First-principles data

crystal & system & method & remark & lowest segregation energy, referenced to a substitutional site in bulk RhAl (negative values favour segregation) [eV] \\
\hline
molybdenum atom replacing aluminum at the Σ3 [1$\bar{1}$0](112) symmetric tilt grain boundary in RhAl of CsCl type & one solute per 0.87 nm² of boundary area & GGA-PBEsol & not checked against measurements & -0.66 \\